When K2BeO2 in I4/mmm is calculated with G0W0+BSE, the exciton binding energy (lowest direct state) is 1.137 eV and the real part of the complex refractive index at 589 nm with excitonic effects is 1.633.